Simulation summary

(NH4)2Pd(C2O4)2·2H2O (space group P21/c) was studied in r²SCAN+rVV10, where its C 2p electron count per atom (filled states) equals 1.9, its C 2p-band center vs. VBM (occupied states) equals -6.97 eV, its O 2p electron count per atom (filled states) equals 4.7 and its O 2p-band center vs. VBM (occupied states) equals -3.98 eV.
Within r2SCAN meta-GGA, CoCu (space group P3m1) is found to have a net magnetization of 0.91 μ_B/atom.
Within r2SCAN meta-GGA, Sc3MgRh (space group C2/m) is found to have a saturation magnetisation μ_0M_s of 0.10 T and a Fermi-level spin polarization of 26 %.
Zr3AgN (space group Cmcm) was studied in r2SCAN meta-GGA, where its E_f equals -0.89 eV/atom.